DFT results

When HfPd8Al2 in Immm, no. 71 is calculated with MACE-MPA-0 (machine-learned potential), the cell volume per atom is 15.9 Å³/atom.
When Ba5SrS4O2 in C2/m is calculated with HSE06 hybrid DFT, the cell volume per atom is 28.1 Å³/atom.
When BaCaPt3Cu in R3m is calculated with SCAN+rVV10, the cell volume per atom is 18.8 Å³/atom.
We ran PET-MAD-S 1.6+D3(BJ) (machine-learned potential) on Cd3Zn3Se5Te in Cm, no. 8 and found that its cell volume per atom is 26.2 Å³/atom.
We ran r2SCAN meta-GGA on La2Sc2BiSb in I4mm, no. 107 and found that its cell volume per atom is 29.5 Å³/atom.
When CdHg2S3 in Cmc2_1, no. 36 is calculated with PET-MAD-S 1.6 (machine-learned potential), the cell volume per atom is 25.9 Å³/atom.
We ran SevenNet-l3i5 (machine-learned potential) on La2TiZnBi2O2 in P-4m2, no. 115 and found that its cell volume per atom is 22.5 Å³/atom.
When HfFe2Ni3 in Imm2, no. 44 is calculated with PET-OMat-S (machine-learned potential), the cell volume per atom is 12.8 Å³/atom.
We ran r2SCAN meta-GGA on Gd2YZn6Al6 in Fmmm, no. 69 and found that its cell volume per atom is 18.3 Å³/atom.
We ran GGA-PBEsol on Ti2NiPtAl10 in I4/mmm, no. 139 and found that its cell volume per atom is 15.7 Å³/atom.
We ran r2SCAN meta-GGA on NbW2Rh3Al6 in Cmmm and found that its cell volume per atom is 14.5 Å³/atom.
When FeNi6Al in P4/mmm, no. 123 is calculated with GGA-PBEsol, the cell volume per atom is 10.7 Å³/atom.